DFT results

formula & case & method & remark & overall reaction energy per atom removed [eV] \\
\hline
fluorinated hexagonal wurtzite (P6_3mc) ZnO(10$\bar{1}$0) with 11.9 F/nm² & reaction Zn* + 2 F* + 2 SiH4(g) → Zn vacancy + ZnH2(g) + 2 SiH3F(g) at a top Zn atom (originally bonded to 4 F and 1 O), 1.34 nm² cell & r2SCAN+rVV10 & this method missed its lab check on which materials etch; the surface is metastable, as it has a lower form & 1.50 \\